First-principles data

Task: estimate the r2SCAN+U result for Sr2FeAlO6 in P4/mmm (remark: may be too low, without LO-TO splitting).
Answer: maximum phonon wavenumber 714 cm^-1

Task: estimate the r²SCAN result for Ba3Te2O9 in P63/mmc.
Answer: one-dimensional rms displacement of Ba atoms at 0 K 0.039 Å, one-dimensional rms displacement of Te atoms at 0 K 0.031 Å and one-dimensional rms displacement of O atoms at 0 K 0.060 Å

Q: What does r²SCAN give for Y3CuGeS7 in P6_3?
A: The one-dimensional rms displacement of Y atoms at 298 K is 0.091 Å, the one-dimensional rms displacement of Cu atoms at 298 K is 0.110 Å, the one-dimensional rms displacement of Ge atoms at 298 K is 0.082 Å and the one-dimensional rms displacement of S atoms at 298 K is 0.089 Å.

Q: What does r²SCAN give for La3MnGaS7 in P6_3?
A: The rate of change of the top mode's frequency with pressure is 7.7 cm-1/GPa, the γi of the highest-frequency mode is 1.19, the lowest mode Grüneisen constant from 50 cm-1 upwards is 0.41 and the bulk modulus of elasticity is 59 GPa.

Q: What does r²SCAN give for Ba2IrCu in R3m?
A: The room-temperature resistivity is 22.0 μΩ cm.

Task: estimate the HSE06 with spin–orbit coupling result for RbC8 in Fddd.
Answer: intrinsic Seebeck coefficient along the a axis at 300 K -5 μV/K, intrinsic Seebeck coefficient along the a axis at 600 K -11 μV/K, intrinsic Seebeck coefficient along the a axis at 900 K -17 μV/K, Seebeck coefficient along b at zero doping and T = 300 K -5 μV/K, Seebeck coefficient along b at zero doping and T = 600 K -10 μV/K and Seebeck coefficient along b at zero doping and T = 900 K -15 μV/K

Q: What does r2SCAN+rVV10 give for MnPtS4 in C2/m?
A: The one-dimensional rms displacement of Mn atoms at 298 K is 0.088 Å, the one-dimensional rms displacement of Pt atoms at 298 K is 0.077 Å and the one-dimensional rms displacement of S atoms at 298 K is 0.089 Å.

Task: estimate the HSE06 result for the Sc 2p3/2 level in ScMgPdGa in F-43m.
Answer: core-level binding energy referenced to the Fermi level 398.35 eV

Task: estimate the r2SCAN+rVV10 result for In5As3S3 in Pmm2 (temperature: 300 K).
Answer: frequency ω at which the normalized cumulative κL reaches 50% 31 cm^-1 and frequency ω at which the normalized cumulative κL reaches 90% 73 cm^-1

Q: What does HSE06 give for BiMg2AlO6 in R3?
A: The ε∞ is 3.96, the refractive index is 1.99, the birefringence magnitude is 0.007, the sub-gap reflectivity R is 0.110 and the electronic polarisability is 12.6 Å³ per formula unit.

Task: estimate the r2SCAN and r2SCAN+rVV10 result for NaSrAs in P-62m (remark: signs depend on the cell's orientation).
Answer: electronic term of the EO tensor element r11 -1.39 pm/V

Task: estimate the r²SCAN result for ScIn(BO3)2 in R-3.
Answer: rms displacement of O along c at 298 K 0.087 Å and r.m.s. amplitude of thermal vibration of O transverse to the c-axis at T = 298 K 0.070 Å